DFT results

HSE (32% exact exchange) run on sulfur in Al44Ga4N48 finished: energy over the unstrained binaries = 3 meV per cation
HSE (32% exact exchange) run on O in Al34Ga14N48 finished: energy over the unstrained binaries = 9 meV per cation
HSE (32% exact exchange) run on sulfur in Al36Ga10In2N48 finished: energy over the unstrained binaries = 31 meV per cation
HSE (32% exact exchange) run on silicon in Al43Ga5N48 finished: energy over the unstrained binaries = 4 meV per cation
HSE (32% exact exchange) run on Se in Al48N48 at +1.25% strain finished: energy over the unstrained binaries = 0 meV per cation
HSE (32% exact exchange) run on C in Al12Ga33In3N48 at −0.45% strain finished: energy over the unstrained binaries = 40 meV per cation
HSE (32% exact exchange) run on germanium in Al40Ga6In2N48 finished: energy over the unstrained binaries = 30 meV per cation
HSE (32% exact exchange) run on C center in Al14Ga31In3N48 at −0.95% lattice strain finished: energy over the unstrained binaries = 50 meV per cation
HSE (32% exact exchange) run on Sn in Al24Ga24N48 at −1% strain finished: energy over the unstrained binaries = 27 meV per cation
HSE (32% exact exchange) run on tin in Al32Ga14B2N48 finished: energy over the unstrained binaries = 81 meV per cation
HSE (32% exact exchange) run on O in Al12Ga36N48 at +1% strain finished: energy over the unstrained binaries = 2 meV per cation
HSE (32% exact exchange) run on Ge in Al26Ga22N48 finished: energy over the unstrained binaries = 11 meV per cation
HSE (32% exact exchange) run on tin in Al27Ga21N48 finished: energy over the unstrained binaries = 11 meV per cation
HSE (32% exact exchange) run on tin in Al35Ga10In3N48 finished: energy over the unstrained binaries = 43 meV per cation
HSE (32% exact exchange) run on Se center in Al37Ga11N48 at −1% lattice strain finished: energy over the unstrained binaries = 22 meV per cation
HSE (32% exact exchange) run on carbon in Al23Ga22B3N48 finished: energy over the unstrained binaries = 121 meV per cation